Computed values

Compound  Space group  Functional  Remark  Result
LiAgAl2Se4  I-4, No. 82  HSE06 hybrid DFT  -  calculated smallest valence-to-conduction band separation at the same k-point 3.18 eV; calculated E_g (with SOC) 3.12 eV
Ni2Si(P2O7)2  C2/c, No. 15  HSE06 hybrid DFT  -  calculated smallest valence-to-conduction band separation at the same k-point 5.75 eV
PbHf3O8  P2, No. 3  HSE06 hybrid DFT  -  calculated smallest valence-to-conduction band separation at the same k-point 3.98 eV; calculated E_g (with SOC) 3.95 eV; calculated direct band gap with SOC 4.00 eV
Cs2PuTa3O12  R-3m  HSE06 hybrid DFT  -  calculated smallest valence-to-conduction band separation at the same k-point 2.49 eV
Sr4PbO6  R-3c, No. 167  HSE06 hybrid DFT  -  calculated smallest valence-to-conduction band separation at the same k-point 3.68 eV; calculated E_g (with SOC) 3.45 eV; calculated direct band gap with SOC 3.67 eV
CsCaPmBr6  P-31c, No. 163  HSE06 hybrid DFT  4f levels left out  calculated smallest valence-to-conduction band separation at the same k-point 5.75 eV
Cs3Ca2PaTe6  C2/m, No. 12  HSE06 hybrid DFT  -  calculated smallest valence-to-conduction band separation at the same k-point 2.41 eV; calculated E_g (with SOC) 2.02 eV; calculated direct band gap with SOC 2.09 eV